DFT results

Fe5NiPt6 (Immm, no. 71) | r2SCAN meta-GGA (remark: not the ground state) | magnetic moment per atom 1.6 μ_B/atom
Mn3Pt (Pm-3m, no. 221), spins parallel | r2SCAN+SOC (remark: doubtful) | magnetic moment per atom 2.4 μ_B/atom
Mn2FeGe (P4/mmm, no. 123) | rMS-RPBEl | magnetic moment per atom 1.5 μ_B/atom
SrFeBi2O6 (R3, no. 146), spins parallel | GGA-PBEsol | magnetic moment per atom 0.4 μ_B/atom
Co4Ge (C2/c, no. 15), spins ferromagnetic | HISS | magnetic moment per atom 1.4 μ_B/atom
ZrMn2 (Fd-3m, no. 227) | GGA-PBEsol | magnetic moment per atom 0.5 μ_B/atom
Cr2AsTe6 (P-31m, no. 162), on the lattice of Cr2SbTe6 | SCAN+rVV10 | magnetic moment per atom 0.5 μ_B/atom
MnCo3Al2 (P-3m1) | r2SCAN meta-GGA | magnetic moment per atom 0.7 μ_B/atom
ZrMn6GaPb5 (P-6m2, no. 187) | HSE06 hybrid DFT (remark: not the ground state) | magnetic moment per atom 1.8 μ_B/atom
1T-VSe2 (P-3m1, no. 164), at 1 GPa | DFT-LDA | magnetic moment per atom 0.1 μ_B/atom
MnTl12 (Im-3) | r2SCAN meta-GGA | magnetic moment per atom 0.3 μ_B/atom
Cs2MnI6 (Fm-3m, no. 225) | GGA-PBEsol | magnetic moment per atom 0.3 μ_B/atom
WCoNi2Ge2 (P4mm) | r2SCAN meta-GGA | magnetic moment per atom 0.5 μ_B/atom
Co3PtCu3 (Imm2, no. 44) | DFT-LDA | magnetic moment per atom 0.7 μ_B/atom
Pb2ZnOsO6 (I4/m, no. 87) | WC | magnetic moment per atom 0.1 μ_B/atom
Tl2VI5Br (I4mm, no. 107) | r2SCAN meta-GGA | magnetic moment per atom 0.1 μ_B/atom
MnSnSe4 (P2/m, no. 10), spins up-down-up-down | HSE06 hybrid DFT | magnetic moment per atom 0.0 μ_B/atom
VGeO4 (Pmmm, no. 47) | SOGGA11 | magnetic moment per atom 0.2 μ_B/atom
RuCo2NiAl2 (P3m1), at 7.5 GPa | HSE06 hybrid DFT | magnetic moment per atom 0.5 μ_B/atom
RuIr3Co4 (C2/m, no. 12), spins 120° spiral | GGA-PBEsol (remark: doubtful) | magnetic moment per atom 0.0 μ_B/atom
Hf5Mn4Cu (P4/mmm), +2.4% uniaxial strain along [110] | WC | magnetic moment per atom 0.2 μ_B/atom
RbCrSe2O8 (P-3, no. 147), spins parallel | GGA-PBEsol | magnetic moment per atom 0.2 μ_B/atom
Sc2MnCdC (P4/mmm, no. 123), on the lattice of Sc2MnAuC | GGA-PBEsol | magnetic moment per atom 0.0 μ_B/atom
NiRh7Pd2 (C2, no. 5) | HSE06 hybrid DFT | magnetic moment per atom 1.1 μ_B/atom